DFT results

r²SCAN+rVV10//rev-vdW-DF2 predicts that the elementary step *RuCl₂(CO)₃ + *AlH₃ → *RuCl(CO)₃ + *AlH₃Cl on the Ru(0001) surface (remark: this method puts whole depositions too far uphill) has an energy of reaction with all species adsorbed separately of -1.41 eV.